DFT results

formula & space group & case & functional & result \\
\hline
WO3 & P-421m & Li substituting for W, 1 in 8 & DFT (PBEsol) & substitutional energy 8.43 eV \\
Ba2Nb5O9 & P4/mmm & nitrogen incorporated on the oxygen sublattice (NO) (site 4 of 4), substitution level 1/18 & DFT (r2SCAN) & a 4.177 Å; cell parameter along the c axis 12.28 Å; average distance from the impurity site to the 3 nearest atoms 2.051 Å; relative change in volume per atom 0.138 % \\
CoGaSc2 & P4/mmm & neutral missing scandium atom (VSc), 32-atom simulation cell & DFT (PBEsol) & density of electronic states g(E) within roughly 0.4 eV on either side of the Fermi level 0.606 states/eV per atom; DOS spin polarization near EF 4.15 %; net magnetic moment of the simulation cell (spin only) 3.069 μB; largest local spin magnetic moment μ_spin 0.543 μB \\
L21 AlNi2Ta (110) surface & - & 12.6 Å thick film & DFT (PBEsol) & density of electronic states g(E) within roughly 0.2 eV on either side of the Fermi level 0.645 states/eV per atom \\
InN3ScY & C2 & titanium incorporated on the indium sublattice (TiIn) (site 1 of 2), substitution level 1/6 & PET-OMat-S (machine-learned potential) & substitutional energy -3.42 eV \\
CsCl-type AlIr & - & germanium incorporated on the iridium sublattice (GeIr), substitution level 1/16 & DFT (r2SCAN) & substitutional energy 3.70 eV \\
Ga2IrTi5 (100) surface & I4/mmm & 6.8 Å thick film & MS1 & density of electronic states g(E) within roughly 0.2 eV on either side of the Fermi level 1.278 states/eV per atom \\
Zr2TiNbN4 & P-6m2 & - & DFT (r2SCAN) & formation energy -1.69 eV/atom \\